{"formula": "beta-silicon nitride", "sg": "P6_3/m, #176", "case": "native Si interstitial (Si_i), charge +3, spin 1/2, about Cs symmetry, nucleus: N with 3 Si at 1.74 to 1.76 Å, 1.74 Å from the atom with the most spin", "xc": "DD-PBE0 on HSE06 geometries", "isotropic ¹⁴N hyperfine coupling a [MHz]": 10.5, "axial ¹⁴N hyperfine coupling b (A∥ = a + 2b) [MHz]": 8.27, "quadrupole coupling eQVzz/h of ¹⁴N [MHz]": -1.71, "net spin on the atom (in its Voronoi cell) [electrons]": 0.143}